First-principles data

C dangling bond (backed by three Si, a C adatom over a second-layer C) with N in place of the C near the interface of SiO2 on the polar faces of 4H-SiC, 0.4 Å into the amorphous SiO2 from interface 1, the Si face, (0001), of 4H-SiC against SiO2 by DFT-r2SCAN (remark: one site in one model; includes a wider rearrangement of the stack; not checked against measurements) => passivation reaction energy (negative if exothermic) exchanging atoms with N2 molecules and graphite (Fermi level at mid-gap of 4H-SiC) -0.73 eV
C dangling bond (backed by three Si) with N in place of the C near the interface of Al2O3 on 4H-SiC(0001), 1.1 Å into the 4H-SiC from interface 2, the C face, (000-1), of 4H-SiC against Al2O3 by HISS (remark: one site in one model; not checked against measurements) => passivation reaction energy (negative if exothermic) exchanging atoms with N2 molecules and graphite (Fermi level at mid-gap of 4H-SiC) -3.26 eV